PBEsol gives La₂In₉Ga₃ (Cm) a mixing enthalpy with respect to P4/nbm LaIn₆ and P4/nbm LaGa₆ of 7.063 meV/atom.